calcium lead magnesium telluride CaPbMg14Te16 (No. 115)
functional: r2SCAN meta-GGA
formation energy from the elements: -1.03 eV atom⁻¹

zinc aluminum chromium oxide ZnAlCrO4 (No. 91)
functional: r2SCAN meta-GGA
maximum local magnetic moment: 2.41 μ_B
μ0M: 0.00 T
energy gain of the FM state over the most stable alternative spin configuration: -24 meV per magnetic atom